Calculated properties

La-doped wurtzite Al0.67Sc0.33N with La on 8.33% of cation sites, (0001)-oriented film at -3% biaxial strain, single Al28Sc16La4N48 special quasirandom structure, monodomain
functional: DFT (r2SCAN)
remark: not checked against measurements
piezoelectric coefficient e33: 1.63 C/m2
piezoelectric coefficient e31: -0.68 C/m2
piezoelectric coefficient e15: -0.68 C/m2
effective piezoelectric stress coefficient e31,f of a clamped film: -1.43 C/m2

amorphous SiOCN with 11% H (modelled as Si40O40N18C10H14), reaction Si-O + HF → Si-F + H-O of one molecule with one Si-O bond, at one 1.63 Å bond picked as typical, with the attacked Si bonded to 2 O, 1 N and 1 C, and the leaving O to 2 Si at an angle of 126° to the bond
functional: r²SCAN on r²SCAN+rVV10 geometries
remark: barely checked against measurements; the glass is a bond-switching model; probably about 0.2 eV too low, to judge by coupled cluster on molecules; the attacked bond doesn't fully break
transition-state energy relative to the gas-phase molecule and pristine glass: 1.29 eV
activation energy relative to the molecule's lowest-energy state next to the bond: 1.92 eV

non-crystalline In–Ga–Zn oxide with [In]:[Ga]:[Zn] = 1:4:1, O atom (bonded to 1 In and 2 Ga; 2.68 Å from the defect) at an O vacancy (charge +2; the missing O was bonded to 1 In and 2 Ga; nearest metals Ga at 2.1 Å, Ga at 2.3 Å, Ga at 2.5 Å, In at 2.9 Å and Ga at 2.9 Å)
functional: HSE06 on r²SCAN geometries
remark: such values missed their lab check; a learned potential made the glass
C_Q(¹⁷O): 5.90 MHz

hexagonal 2H-WS2 (P63/mmc) with W sites 4.17% occupied by V (7.7×10²⁰ dopants/cm³), bulk layered structure, periodically repeated neutral impurities, r2SCAN+rVV10 lattice of the pure host, spin-orbit coupling not included
functional: r²SCAN on r²SCAN+rVV10 geometries
remark: not checked against measurements
hole–dopant scattering potential (rms matrix element × cell volume) for states 0.66 Å⁻¹ apart and 0.67 eV from the band edge: 81 eV Å³

tetragonal (P42/nmc) Hf0.5Zr0.5O2 with La on 6.25% of the cation sites and Ta on 6.25% of the cation sites, clamped to the polar phase's (001) plane at -2% biaxial strain, in its own lowest orientation, one quasi-random Hf14Zr14La2Ta2O64 cell
functional: r²SCAN+rVV10
density: 8.388 g/cm3
effective frequency of the polar phonons: 193 1/cm

a 5-layer stack of InSe in AbbA BccB CaaC AbbA BccB stacking, sites lettered from the bottom, anions in capitals
functional: HSE06-D3(BJ) on r²SCAN+rVV10 geometries
remark: not checked against measurements; rough at this method's coarser settings
out-of-plane potential difference (top minus bottom, in vacuum): 3.2 mV
out-of-plane dipole moment per unit area P_2D (positive upward): 0.028 pC/m

Hf0.5Zr0.5O2 in the tetragonal P42/nmc phase with 6.25% silicon substitution on the cation sublattice, +2% biaxial strain relative to the polar phase's (001) plane, lowest-energy orientation for this phase, one Hf15Zr15Si2O64 SQS cell
functional: r²SCAN+rVV10
remark: the tetragonal cell is distorted, and is tetragonal only on average
effective coordination number of oxygen: 2.9
mean bond length around O: 2.071 Å

amorphous Al2O3 bearing 7.2 OH groups per square nanometer, N atom (bonded to 2 H and C, and to Al of the surface) of intact adsorbed BuNH2, at a coverage of 0.90/nm²
functional: PBEsol ΔSCF on r²SCAN+rVV10 geometries
remark: one small patch, and a learned potential made the glass; the surface is metastable, as it has a lower form
N 1s core-electron binding energy (CEBE) from the adsorbate-free substrate's vacuum level on a scale anchored to one measured line: 405.97 eV